Computed values

a collision-limit estimate on ωB97M(2)//PBE0-D3(BJ) gives the gas-phase reaction CoCp2 → CoCp + Cp (remark: not checked against measurements; far from the other functionals; a ground state's spin is unsure) a log10 of the upper limit to the high-pressure-limit rate constant (s⁻¹) at 200 °C of -30.2, a log10 of the upper limit to the high-pressure-limit rate constant (s⁻¹) at 300 °C of -21.5 and a log10 of the upper limit to the high-pressure-limit rate constant (s⁻¹) at 400 °C of -15.3.
RPBE//r²SCAN+rVV10 gives the reaction Br* + H* → HBr(g) (recombinative desorption) at two neighbouring rebonded atoms at a step's foot (Si-Br and Si-H) on otherwise hydrogen-terminated Si(001) 2x1 surface with rebonded SB-type steps (4.73 nm² cell) (remark: r2SCAN+rVV10 missed its lab check on barriers; no saddle was found) a forward activation energy of 2.82 eV.
PBE0-D3(BJ)/SMD//B3LYP-D4 predicts that the rupture of the Ge–H bond in GeH(GeH$_{3}$)$_{2}$-H (a cluster representing germanium) on reaction with HF$_{2}$⁻ in aqueous medium (no further explicit waters, etchant at 1 mol/L, direct path with no adduct) (remark: this method missed its lab check; the change with temperature is unreliable; with so few waters the separated reactants lie too high, so the etchant seems too reactive; ωB97M-V's barriers for Ge and SiGe are far above those from measured etch rates) has a log10 of the Eyring rate constant per bond (s⁻¹) at 80 °C and 1 M etchant of -6.5.
HSE06-D3(BJ)//r²SCAN+rVV10 predicts that the reaction O-H* + AlHMe2 → O-AlMe2* + H2 (first ligand exchange) on hydroxylated α-cristobalite SiO$_{2}$(101) (single silanols, 4.9 OH/nm²) (1.63 nm² cell) (remark: not checked against measurements) has an adsorption energy E$_{ads}$ of the reactant (negative = exothermic) of -1.37 eV, an E(separated products) − E(separated reactants) of -2.07 eV, an E$_{rxn}$ at the preferred site among those considered (non-interacting reactants to non-interacting products) of -2.37 eV, a relative energy of the adsorbed product state before desorption (separated reactants = 0) of -2.13 eV and an energy required to desorb the gaseous product of 0.06 eV.
r²SCAN predicts that an O atom (bonded to 2 Ga and 1 Zn; 3.29 Å from the defect) at interstitial H (charge +1; as a hydroxyl; nearest metals Zn at 2.4 Å, Zn at 2.5 Å, Ga at 2.6 Å, Zn at 2.7 Å and In at 2.7 Å) in amorphous In-Ga-Zn-O (In:Ga:Zn = 1:3:2) (remark: such values missed their lab check; a learned potential made the glass; the sign means little, as η is near 1) has a ¹⁷O quadrupole coupling constant (C_Q) of -5.06 MHz and an EFG asymmetry parameter η of 0.95.
ωB97M(2)//PBE0-D3(BJ) predicts that the gas-phase reaction BH2(NHMe) → BH + MeNH2 (remark: not checked against measurements; the saddle lies below the separated products; the program warned about an electronic state) has an enthalpy of activation at 298 K (one step) of 451.7 kJ mol⁻¹.
ωB97M-V//ωB97X-D3(BJ) predicts that the gas-phase dissociation SiH3(iPr) → SiH2(iPr) + H (remark: not checked against measurements) has a bond dissociation energy (BDE) at 0 K of 3.96 eV.
r²SCAN gives an O atom (of a hydroxyl; neighbours Zn at 2.04 Å (which has 5 O), Zn at 2.09 Å (4 O), In at 2.15 Å (6 O); H at 1.028 Å; 1.03 Å from the defect) at interstitial H (charge +1; as a hydroxyl; nearest metals Zn at 2.5 Å, Zn at 2.7 Å, In at 2.7 Å, Zn at 2.7 Å and Ga at 2.8 Å) in amorphous In-Ga-Zn oxide (In:Ga:Zn = 1:3:6) (remark: not checked against measurements; a learned potential made the glass; includes a lasting rearrangement of the glass; without the cell's charged background, about 0.2 eV higher per unit of positive charge; with the core hole its sign may differ) an O 1s XPS binding energy shift (initial-state approximation) referenced to the mean of all O sites in the defect-free film of 0.10 eV and an initial-state O 1s core-level binding energy shift relative to the same atom in the defect-free structure of 0.47 eV.
r²SCAN on HSE06 geometries gives the Fe$_{\mathrm{Hf}}$ defect in m-hafnium oxide (charge 0, spin 2, about C1 symmetry, nucleus: Hf with 7 O at 2.04 to 2.23 Å, 3.13 Å from the atom with the most spin) (remark: the ground state is unsure) a spin density integrated over the atom's Voronoi cell of 0.002 electrons.
r²SCAN+rVV10 predicts that a free-standing (001) film of 6 cation layers cut from polar orthorhombic (Pca21) ZrO2 (polar axis c, with 1 × (O²⁻ added on the positive face and O²⁻ taken off on the negative face) per 27 Å² cell, faces named by its polarization as cut) (remark: not checked against measurements; the film left that phase as it relaxed, and what it became depends on the search) has a surface excess energy per unit area relative to the parent crystal, averaged over both sides of 1.910 J m⁻², a relative energy ΔE referenced to monoclinic P21/c bulk of 565.1 meV per cation and a vacuum-level shift on going from the negatively to the positively polarised face of -0.27 eV.
PW6B95-D3(BJ)//ωB97X-D3(BJ) gives the gas-phase oxidative addition RhCp(CO) + CH4 → RhH(CH3)Cp(CO) (remark: the same calculation in ωB97M-V missed its lab check on activation energies) an enthalpy of the singlet transition state for step 2 of 2 relative to the separated reactants at 298 K of -18.7 kJ mol⁻¹.
harmonic transition-state theory on RPBE//rev-vdW-DF2 gives dissociation of adsorbed Rh(CH$_{3}$NC(CH$_{3}$)NCH$_{2}$) into Rh* and CH$_{3}$NC(CH$_{3}$)NCH$_{2}$* on Rh(111) a lg(k$_{fwd}$/s⁻¹) at 200 °C of 10.6, a lg(k$_{fwd}$/s⁻¹) at 300 °C of 11.1, a lg(k$_{fwd}$/s⁻¹) at 400 °C of 11.4 and a log10(k$_{rev}$/s⁻¹) at 300 °C, per site at unit coverages of 8.3.
PBE0-D3(BJ)//ωB97X-D3(BJ) predicts that the reaction ZrCl$_{3}$(NCO)(g) + e⁻ → ZrCl$_{3}$⁻(g) + NCO(g) (remark: not checked against measurements; a ground state's spin is unsure) has a 0 K thermochemical threshold energy of 3.71 eV.
HSE06-D3(BJ)//r²SCAN+rVV10 gives the reaction O-H* + MoCl5 → O-MoCl4* + HCl at a full inhibitor layer of (dimethylamino)trimethylsilane (bound by SiMe3(NMe2) + H* → SiC3H9* + C2H7N; 2.0 per nm²), less one molecule per cell, on β-Si$_{3}$N$_{4}$(0001) slab carrying 6.0 OH and 6.0 NH surface groups per nm² (1.50 nm² cell) (remark: not checked against measurements; the slab has a lower form) an E(adsorbed products) − E(separated reactants) of -1.13 eV and a ΔE, separated reactants → separated products of -0.91 eV.
PBEsol (partly with r²SCAN force constants) + Boltzmann transport (3- and 4-phonon and isotope scattering) predicts that zinc-blende InP in F-43m (remark: only informally compared with measurements) has a κ$_{lat}$ at 300 K with boundary scattering (L = 20 nm) of 4.64 W m-1 K-1, a κ$_{lat}$ at 300 K with boundary scattering (L = 100 nm) of 12.3 W m-1 K-1 and a κ$_{lat}$ at 300 K with boundary scattering (L = 1000 nm) of 30.4 W m-1 K-1.
HSE06 on r²SCAN+rVV10 geometries predicts that GaN:In (33.3 cat%), layered hexagonal structure with the layers fixed flat (clamped to the wurtzite phase's (0001) plane at +1% biaxial strain, one quasi-random Ga32In16N48 cell) (remark: not checked against measurements) has an anion-aligned VBM shift from the wurtzite film of -0.01 eV and a conduction band offset (this phase's CBM minus the wurtzite film's, aligned on the anions) of 0.21 eV.
LAK on r²SCAN geometries predicts that an O atom (bonded to 1 In and 2 Ga; 3.10 Å from the defect) at an O vacancy holding one H (charge -1; as H on metal; the missing O was bonded to 1 In and 2 Ga; nearest metals Ga at 1.9 Å, In at 2.0 Å, Ga at 2.4 Å, Ga at 3.4 Å and Ga at 3.6 Å) in amorphous In-Ga oxide (In:Ga = 1:5) (remark: such values missed their lab check; a learned potential made the glass; metals trap two of the electrons, and in HSE06 such forms are almost never as stable as charge +1) has a ¹⁷O quadrupole coupling constant (C_Q) of 4.52 MHz.
LDA gives an uncharged 180° domain wall in an NbOI2-type monolayer of NbOBr2 (at +4% strain along the metal-oxygen chain axis with the other axis held, started between two pairs of chains, two walls per 4 cells) (remark: not checked against measurements; the wall may be at a saddle, and functionals differ widely) a DW energy E$_{DW}$ (negative if the striped state is preferred) of 0.87 meV/Å, a wall width (from the steepest gradient between rows) of 3.9 Å and a peak polar displacement between the walls normalised to that of the uniformly polarised layer of 1.
r²SCAN gives a Zn atom (bonded to 4 O and 1 H; to 4 O without the defect; 1.82 Å from the defect) at interstitial H (charge -1; as H on metal; nearest metals In at 1.8 Å, Zn at 1.8 Å, In at 2.8 Å, Zn at 2.8 Å and Zn at 3.0 Å) in amorphous In-Ga-Zn-O (In:Ga:Zn = 3:1:2) (remark: not checked against measurements; a learned potential made the glass; usually not the lowest form at this charge; includes a lasting rearrangement of the glass; without the cell's charged background, about 0.2 eV higher per unit of positive charge; with the core hole its sign may differ) a Zn 1s XPS binding energy shift (initial-state approximation) referenced to the mean of all Zn sites in the defect-free film of 0.15 eV and an initial-state Zn 1s core-level binding energy shift relative to the same atom in the defect-free structure of 0.26 eV.
ωB97M-V without VV10//ωB97X-D3(BJ) predicts that gaseous CrO2HEt (name: ethylhydridodioxochromium) (remark: not checked against measurements) has an electronic contribution to the mean static polarizability of 9.76 Å³.
PBEsol ΔSCF on HSE06 geometries gives a Si atom (bonded to 4 O at 1.61 to 1.64 Å; 5.6 Å from the defect's centre; 5.3 Å into the amorphous SiO2 from the interface) at interstitial H (charge -1; 3.0 Å into the amorphous SiO2 from the interface) in a stack of non-crystalline HfO$_{2}$ layer over a non-crystalline SiO$_{2}$ underlayer (remark: atoms' shifts narrowly missed their lab check; one small model of the interface; includes a wider rearrangement of the stack; the frozen core made Si's shifts 12% too large in test molecules) a ΔE$_{B}$(Si 2p) relative to the same atom in the defect-free system of -0.01 eV, an initial-state Si 2p binding energy shift relative to the same atom in the defect-free structure of 0.00 eV and a ΔE$_{B}$^final(Si 2p), screening term only, vs. the same atom without the defect of -0.01 eV.
r²SCAN-D4//ωB97X-D3(BJ) predicts that the RuF + H channel of gas-phase RuHF dissociation (remark: not checked against measurements; a ground state's spin is unsure) has a bond dissociation energy (BDE) at 0 K of 2.86 eV.
harmonic transition-state theory on RPBE//rev-vdW-DF2 predicts that AlCl_ads → Al_ads + Cl_ads on the (110) surface of molybdenum has a lg(k$_{fwd}$/s⁻¹) at 200 °C of 5.9, a lg(k$_{fwd}$/s⁻¹) at 300 °C of 7.0, a lg(k$_{fwd}$/s⁻¹) at 400 °C of 7.7, a log10(k$_{rev}$/s⁻¹) at 300 °C, per site at unit coverages of 8.5 and a log10 of the reactive sticking coefficient at 300 °C of 0.0.
HSE06-D3(BJ)//r²SCAN+rVV10 gives a neutral C atom on Si's site in clean 2×1 Si(001) with all top-layer sites occupied by antimony (2.36 nm² cell) (remark: r2SCAN+rVV10 missed its lab check; includes a rearrangement of the surface) an E$_{seg}$(9→2), negative = favourable of -0.01 eV.